With GGA-PBEsol, we obtain for Sr2Bi2O2Te3 (C2/m) a formation energy from the elements of -1.4 eV per atom.
With PET-OMat-S+D3(BJ) (machine-learned potential), we obtain for SiTe (Cmc21) (remark: doubtful: it relaxed to a cell whose proportions differ from the given one's by over 8%) a formation energy from the elements of 0.0 eV per atom.
With r²SCAN, we obtain for FeCo3B4 (iron cobalt boride) (Cmc2_1) (remark: doubtful: it includes the strain energy of another functional's geometry) a formation energy from the elements of -0.3 eV per atom.
With PET-OMat-S (machine-learned potential), we obtain for Zr2GaC (R3m) a formation energy from the elements of -0.8 eV per atom.
With r²SCAN+rVV10, we obtain for ordered La2FeAl0.5Ga0.5C (I4/mmm) a formation energy from the elements of -0.2 eV per atom.
With r²SCAN, we obtain for CaTaIr intermetallic (P4/nmm) a formation energy from the elements of -0.5 eV per atom.
With GGA-PBEsol, we obtain for Rb3RhClF5 (Cm) a formation energy from the elements of -2.2 eV per atom.
Calculations on RbCdSbBr6 (P312) with rSCAN (remark: doubtful: it includes the strain energy of another functional's geometry) yield a formation energy from the elements of -1.2 eV per atom.
With vdW-DF2, we obtain for LaP2 (lanthanum phosphide) (Cc) (remark: doubtful: it includes the strain energy of another functional's geometry) a formation energy from the elements of -1.1 eV per atom.
With HSE, we obtain for RhAsS (P2_13) a formation energy from the elements of -0.9 eV per atom.
Calculations on Mg6Sn2O (magnesium tin oxide) (P-3m1) with SevenNet-l3i5 (machine-learned potential) yield a formation energy from the elements of -0.7 eV per atom.
With r²SCAN, we obtain for Ta3Mo5 intermetallic (I4/mmm) a formation energy from the elements of -0.2 eV per atom.
Calculations on Zr2CS MAX phase (P63/mmc) with LDA (remark: doubtful: it includes the strain energy of another functional's geometry) yield a formation energy from the elements of -1.6 eV per atom.
Calculations on ordered MgGeSb0.5AsP0.5 (C2) with r²SCAN yield a formation energy from the elements of -0.3 eV per atom.
With r²SCAN, we obtain for CaSnZn2O4 (Pmm2) a formation energy from the elements of -1.8 eV per atom.
Calculations on NaSr4Ta3O12 (sodium strontium tantalum oxide) (Im-3m) with GGA-PBEsol yield a formation energy from the elements of -2.9 eV per atom.